Calculated properties

| Compound | Case | Functional | Remark | Average M–O_2c bond length on the negative polar face [Å] | Average Bader charge of O bonded to 2 cations at the negative polar face [e] | Average M–O_3c bond length on the negative polar face [Å] | Average Bader charge of O bonded to 3 cations at the negative polar face [e] |
|---|---|---|---|---|---|---|---|
| a free-standing (101) film of 8 cation layers cut from polar orthorhombic (Pca21) HfO2 | polar axis c, at -1.5% biaxial strain, bare | r2SCAN+rVV10 | not checked against measurements; it may have no barrier to the lower form; only metastable | 1.98 | -1.23 | 2.10 | -1.30 |